- NbFe2Co8 in C2/m, monoclinic: PBEsol mass density 9.270 g/cm3, mean nearest-neighbour (NN) spacing 2.416 Å, unit-cell edge length a 12.73 Å, b 3.516 Å, c-axis lattice parameter 5.624 Å, β (conventional cell) 105.8 deg
- CdHgMn2S4 in I-42m, tetragonal: MACE-MPA-0 (machine-learned potential) lowest zone-center optical phonon frequency (negative if imaginary) 45.00 cm⁻¹
- Zr2TiSn2Se10 in P3m1, trigonal, uniaxially strained by -2.4% along [1-100]: r²SCAN+D3(BJ) atomic volume 24.8 A^3/atom
- RuCo2NiAl4 in P4/mmm, -2.4% biaxial strain in the (100) plane: PBEsol c-axis lattice parameter 2.838 Å, mass density 6.871 g/cm3, mean nearest-neighbour (NN) spacing 2.468 Å, shortest bond length from Al to its first coordination sphere 2.462 Å, distance from Al to its farthest first-shell neighbor 2.487 Å, strain along the (100) plane normal 2.456 %
- ordered Ba2Zn0.5Cd0.5 in P4/nmm, tetragonal: PET-MAD-S 1.6 (machine-learned potential) atomic volume 44.7 A^3/atom
- BaCaMnO4 in I4mm, tetragonal: r²SCANh theoretical band-gap energy 1.81 eV
- Bi4Te4SeS in P2/m, -0.75% uniaxial strain along [010]: HSE06+D3 theoretical band-gap energy 0.75 eV
- C2H6Zn in P21/c: rVV10 (remark: doubtful) orientationally averaged effective hole mass (harmonic average) 2.023 mₑ
- CoAg6 in R-3m: PBEsol E_form 0.15 eV per atom
- FePt4Mn4 in I4/mmm, tetragonal: PET-OMat-S (machine-learned potential) elastic tensor component C44 162.4 GPa, νH 0.277, longitudinal wave velocity of the polycrystalline aggregate 4.825 km s⁻¹, transverse wave speed cT in a polycrystalline solid 2.679 km s⁻¹, Debye temperature derived from elastic moduli 378.5 K
- stillwellite-type SrBPO5: mBEEF theoretical Eg^dir 6.634 eV
- Ru2CoSi in F-43m, cubic: PBEsol atomic volume 12.5 A^3/atom